Crystal & Symmetry & System & Functional & Remark & Result \\
\hline
Co2Cu2Pt(110) surface & #71 & 6.3-Å-thick slab & HSE06 hybrid DFT & doubtful: the cells may be in different spin or electronic states, so their differences needn't come from the stated change & magnetic moment 0.86 μ_B/atom \\
AsAuC2Ta4 & #187 & - & PET-OMat-S (machine-learned potential) & without LO-TO splitting & ω_max(Γ) 653 cm-1 \\
Ag6Ca3Si2Sn4 & #12 & - & r2SCAN meta-GGA & - & ΔEf -0.28 eV atom⁻¹ \\
AlBaGa(11-20) surface & #187 & 8.9-Å-thick slab & SCAN+rVV10 & - & WF 3.08 eV \\
Nb2Mo & I4/mmm & (100) surface, 8.0 Å film & HSE06 hybrid DFT & - & electronic density of states near the Fermi level (within about 0.2 eV) 0.658 states/eV per atom \\
Ca2Cu4Si3Zn & #115 & - & N12 & - & electronic density of states near the Fermi level (within about 0.4 eV) 0.397 states/eV per atom \\
anatase (O2Ti) & - & Gd_Ti center, site fraction 1/10 & SevenNet-l3i5 (machine-learned potential) & - & energy of substitution 1.50 eV \\
A15 Nb3Ge & Pm-3n & Ir substituting for Ge, 12.5% Ir & HSE06 hybrid DFT & - & electronic density of states near the Fermi level (within about 0.4 eV) 0.746 states/eV per atom \\
Sc2Ga2GeO8 & C2/m & neutral Sc interstitial, 26-atom cell & SCAN+rVV10 & - & net magnetic moment of the simulation cell (spin only) 1 μ_B; maximum spin magnetic moment on a single atom 0.269 μ_B \\
Ag16Ca6N & #229 & neutral Ca_i center, 46 atoms/cell & DFT (PBEsol) & - & electronic density of states near the Fermi level (within about 0.4 eV) 0.379 states/eV per atom \\
Co2NbPt & #123 & neutral V_Co center, 32 atoms/cell & r²SCAN+rVV10 & - & electronic density of states near the Fermi level (within about 0.4 eV) 0.471 states/eV per atom; spin polarisation in the vicinity of the Fermi level -22.95 %; net magnetic moment of the simulation cell (spin only) 6.447 μ_B; maximum spin magnetic moment on a single atom 1.039 μ_B \\
AlGaMn & #38 & - & HSEsol & - & electronic density of states near the Fermi level (within about 0.4 eV) 0.313 states/eV per atom; spin polarisation in the vicinity of the Fermi level -15.17 %; maximum spin magnetic moment on a single atom 3.132 μ_B \\